| Formula | Symmetry | System | Method | Remark | Surface energy [J/m²] |
|---|---|---|---|---|---|
| LaRhPdIn2 | P4/nmm | (100) surface, 4.5 Å film | vdW-DF3-opt1 | doubtful: it includes the strain energy of another functional's geometry | 0.95 |
| Bi2OSF2 | Pmc21 | (110) surface, 10.3 Å film | SevenNet-0+D3(BJ) (machine-learned potential) | - | 0.56 |
| Fe4Si2Zr | P42/mnm | (0 0 1)-oriented surface, 7.3 Å film | DFT-HSE06 | doubtful: it includes the strain energy of another functional's geometry | 2.01 |
| AgCu | P4/nmm | (0 0 1)-oriented surface, 14.0 Å film | DFT-PBEsol | - | 1.13 |
| EuGe3Pd | I4mm | (1 0 0)-oriented surface, 4.4 Å film | HISS | doubtful: it includes the strain energy of another functional's geometry | 0.81 |
| VRhSb | F-43m | (110) surface, 6.4 Å film | DFT-r2SCAN | - | 1.32 |
| Cl6IrNaRb2 | P-3m1 | (11-20)-oriented surface, 14.0 Å film | DFT-PBEsol | - | 0.15 |
| Bi2In3La | C2/c | (0 0 1)-oriented surface, 18.4 Å film | WC | doubtful: it includes the strain energy of another functional's geometry | 0.48 |
| Ni3V | P63/mmc | (10-10)-oriented surface, 8.5 Å film | DFT-r2SCAN | - | 2.56 |
| LaO2 | C2/m | (0 1 0)-oriented surface, 8.2 Å film | DFT (LDA) | doubtful: it includes the strain energy of another functional's geometry | 1.18 |
| CaPt2Ga2 | P4/nmm | (100) surface, 8.2 Å film | DFT (LDA) | doubtful: it includes the strain energy of another functional's geometry | 1.31 |
| As3CuSn2 | Cc | (0 1 0)-oriented surface, 18.7 Å film | r2SCAN+D3(BJ) | - | 0.82 |
| BiIrY | P-62m | (10-10)-oriented surface, 6.6 Å film | MS0 | doubtful: it includes the strain energy of another functional's geometry | 1.19 |
| CoLa2Si | R3m | (11-20)-oriented surface, 4.0 Å film | DFT-PBEsol | - | 1.04 |
| InPtZr | F-43m | (1 1 0)-oriented surface, 4.5 Å film | DFT-r2SCAN | - | 1.49 |
| Cl2H3Rb5 | C2/m | (1 0 0)-oriented surface, 12.5 Å film | PET-OMAD-S (machine-learned potential) | - | 0.27 |